At the r2SCAN level, a near-interface dangling-bond defect on a C atom bonded to three Si atoms, in SiO2 on the polar (0001)/(000-1) surfaces of 4H-SiC (0.8 Å into the 4H-SiC from interface 2, the C face, (000-1), of 4H-SiC against SiO2, total charge 0, reaction: C-H + HCl → C-Cl + H2) (remark: one path at one site in one model; only H's modes are counted, with one too many at the saddle; not checked against measurements) shows a ZPE correction to the forward barrier (H) of -0.104 eV, a ZPE correction to the forward barrier (D) of -0.074 eV, a ΔZPE‡_rev (H) of 0.054 eV, a zero-point correction to the reverse barrier with deuterium of 0.038 eV, a ΔZPE of reaction for H of -0.158 eV and a zero-point energy contribution to ΔE of reaction, with deuterium of -0.112 eV.